First-principles data

## amorphous-phase In2O3, In atom (bonded to 5 O; 3.50 Å from the defect) at an O vacancy (charge +2; the missing O was bonded to 3 In; nearest metals In at 2.3 Å, In at 2.3 Å, In at 2.6 Å, In at 3.0 Å and In at 3.5 Å)
r²SCAN results
remark: such values missed their lab check, which had only other elements; a learned potential made the glass; includes a lasting rearrangement of the glass
quadrupole coupling C_Q of ¹¹⁵In: 244 MHz
field-gradient asymmetry η: 0.81